Task: estimate the PET-OMAD-S (machine-learned potential) result for m-zirconium oxide ((001) in-plane biaxial strain of +1.5%).
Answer: energy relative to the unstrained cell 6.099 meV/atom and mean in-plane stress, positive in tension 5.568 GPa

Q: What does PET-OMat-S (machine-learned potential) give for tetragonal Zr3HfO8 (P-4m2) ((001) in-plane biaxial strain of -2%)?
A: The energy relative to the unstrained cell is 15.98 meV/atom and the mean in-plane stress, positive in tension is -11.41 GPa.

Q: What does PET-OMAD-S (machine-learned potential) give for LuZn3PAs2 (P-6m2) (+1% uniaxial strain along [0001])?
A: The energy relative to the unstrained cell is 1.223 meV/atom and the uniaxial stress, positive in tension is 1.563 GPa.

Task: estimate the rev-vdW-DF2 result for GeBiSb3Te7 (P3m1) (-2.4% uniaxial strain along [1-100], other dimensions held).
Answer: energy relative to the unstrained cell 5.296 meV/atom and uniaxial stress, positive in tension -2.100 GPa

Q: What does MACE-MPA-0 (machine-learned potential) give for trigonal HfTi2N3 (P-3m1) ((11-20) in-plane biaxial strain of -1.6%)?
A: The energy relative to the unstrained cell is 8.477 meV/atom and the mean in-plane stress, positive in tension is -8.465 GPa.

Task: estimate the EAM (force field) result for orthorhombic CuCoPtNi (Pmmm) ((100) in-plane biaxial strain of -1.5%).
Answer: energy relative to the unstrained cell 2.870 meV/atom and mean in-plane stress, positive in tension -2.736 GPa

Task: estimate the MACE-MPA-0 (machine-learned potential) result for hexagonal RhCo2 (P-6m2) (-1% strain applied along the [0001] axis).
Answer: energy relative to the unstrained cell 1.338 meV/atom and uniaxial stress, positive in tension -3.483 GPa

Task: estimate the GGA-PBE result for tetragonal Fe4CoPt3 (I4/mmm) ((001) in-plane biaxial strain of +2.4%) (remark: doubtful).
Answer: energy relative to the unstrained cell 9.666 meV/atom

Q: What does PET-OMAD-S (machine-learned potential) give for rhombohedral AuCuSn2 (R3) ((0001) plane strained biaxially by +2%, remaining dimensions unchanged)?
A: The energy relative to the unstrained cell is 8.900 meV/atom and the mean in-plane stress, positive in tension is 3.336 GPa.

Q: What does EAM (force field) give for tetragonal WCo3PtNi3 (P-4m2) (-1% strain applied along the [110] axis)?
A: The energy relative to the unstrained cell is 0.354 meV/atom and the uniaxial stress, positive in tension is -0.946 GPa.

Q: What does MACE-MPA-0 (machine-learned potential) give for hexagonal TaMn6Al3As3 (P-6m2) ((0001) in-plane biaxial strain of -2.4%)?
A: The energy relative to the unstrained cell is 9.695 meV/atom and the mean in-plane stress, positive in tension is -4.933 GPa.

Task: estimate the GFN1-xTB (tight binding) result for tetragonal Si2C3 (I-4m2) (uniaxial [001] strain of +2.4%, laterally clamped).
Answer: energy relative to the unstrained cell 7.562 meV/atom and uniaxial stress, positive in tension 9.982 GPa

Task: estimate the PBE+D3(BJ) result for cubic Ca3AsSb (Pm-3m) (-1.2% strain applied along the [110] axis).
Answer: energy relative to the unstrained cell 0.756 meV/atom and uniaxial stress, positive in tension -0.631 GPa

Task: estimate the PET-OMat-S (machine-learned potential) result for rhombohedral GeSi2N4 (R3m) (uniaxial [0001] strain of +3%, laterally clamped).
Answer: energy relative to the unstrained cell 15.26 meV/atom and uniaxial stress, positive in tension 17.67 GPa

Q: What does GGA-PBEsol give for monoclinic Pb2SnSeTe2 (Cm) ((100) plane strained biaxially by -2.25%, remaining dimensions unchanged)?
A: The energy relative to the unstrained cell is 10.62 meV/atom and the mean in-plane stress, positive in tension is -2.517 GPa.

Q: What does GGA-PBEsol give for orthorhombic strontium zirconium oxide (SrZrO3) (Cmcm) ((001) plane strained biaxially by -2.25%, remaining dimensions unchanged) (remark: doubtful)?
A: The energy relative to the unstrained cell is 17.16 meV/atom.

Q: What does MACE-MPA-0 (machine-learned potential) give for orthorhombic MnFe2Pd4Ni5 (Pmm2) ((100) in-plane biaxial strain of +2.4%)?
A: The energy relative to the unstrained cell is 9.861 meV/atom and the mean in-plane stress, positive in tension is 4.826 GPa.

Task: estimate the CHGNet 0.3.0+D3(BJ) (machine-learned potential) result for Mg2CdZn3Se6 (P3m1) (+0.5% biaxial strain in the (11-20) plane).
Answer: energy relative to the unstrained cell 0.223 meV/atom and mean in-plane stress, positive in tension 0.282 GPa

Task: estimate the AM05 result for hexagonal NbAl5 (P6322) (-0.8% strain applied along the [0001] axis).
Answer: energy relative to the unstrained cell 0.384 meV/atom and uniaxial stress, positive in tension -1.168 GPa

Task: estimate the MACE-MPA-0 (machine-learned potential) result for Pb6HgZnSe8 (P2/m) (+1.2% biaxial strain in the (001) plane).
Answer: energy relative to the unstrained cell 1.051 meV/atom and mean in-plane stress, positive in tension 0.464 GPa

Task: estimate the PET-OMat-S (machine-learned potential) result for monoclinic Zn4S3Se (Pm) (+0.75% strain applied along the [001] axis).
Answer: energy relative to the unstrained cell 0.287 meV/atom and uniaxial stress, positive in tension 0.607 GPa

Q: What does PET-MAD-S 1.6 (machine-learned potential) give for tetragonal VMoZn6 (P4/mmm) ((100) in-plane biaxial strain of +0.8%)?
A: The energy relative to the unstrained cell is 1.081 meV/atom and the mean in-plane stress, positive in tension is 1.567 GPa.

Q: What does DFT-LDA give for MoSeTe (P-6m2) (-3% biaxial strain in the (0001) plane, other dimensions held)?
A: The energy relative to the unstrained cell is 28.36 meV/atom and the mean in-plane stress, positive in tension is -7.268 GPa.

Task: estimate the PET-OMat-S (machine-learned potential) result for a sheet of BiSb3Te6 (+1% biaxial strain in its plane).
Answer: energy relative to the unstrained cell 1.356 meV/atom and mean in-plane stress, positive in tension 0.641 N/m

Q: What does PET-OMAD-S (machine-learned potential) give for trigonal HfZrNbN3 (P-3m1) (+2% strain applied along the [11-20] axis)?
A: The energy relative to the unstrained cell is 3.646 meV/atom and the uniaxial stress, positive in tension is 5.131 GPa.

Task: estimate the GGA-PBE result for SnGeS3Se (Ima2) (-1.5% biaxial strain in the (001) plane).
Answer: energy relative to the unstrained cell 2.879 meV/atom and mean in-plane stress, positive in tension -1.337 GPa

Task: estimate the PET-OMAD-S+D3(BJ) (machine-learned potential) result for monoclinic Cd2STe (Cm) ((010) plane strained biaxially by +3%, remaining dimensions unchanged).
Answer: energy relative to the unstrained cell 17.56 meV/atom and mean in-plane stress, positive in tension 3.112 GPa

Q: What does DFT-LDA give for orthorhombic aluminium niobate (AlNbO4) (Cmmm) (+3% strain applied along the [001] axis)?
A: The energy relative to the unstrained cell is 11.01 meV/atom and the uniaxial stress, positive in tension is 11.68 GPa.

Q: What does MACE-MPA-0 (machine-learned potential) give for monoclinic W2Mo2Ge3Si5 (Pm) (+2% strain applied along the [010] axis)?
A: The energy relative to the unstrained cell is 7.897 meV/atom and the uniaxial stress, positive in tension is 8.766 GPa.

Q: What does MACE-MPA-0 (machine-learned potential) give for monoclinic LuScSi2O7 (C2) ((100) in-plane biaxial strain of +3.6%)?
A: The energy relative to the unstrained cell is 22.95 meV/atom and the mean in-plane stress, positive in tension is 8.271 GPa.

Task: estimate the MACE-MPA-0 (machine-learned potential) result for ScNbC2 (R-3m) (+1% biaxial strain in the (0001) plane, other dimensions held).
Answer: energy relative to the unstrained cell 3.584 meV/atom and mean in-plane stress, positive in tension 4.720 GPa

Q: What does DFT-LDA give for rhombohedral SrCaO2 (R-3m) (-1.2% strain applied along the [0001] axis)?
A: The energy relative to the unstrained cell is 1.149 meV/atom and the uniaxial stress, positive in tension is -2.069 GPa.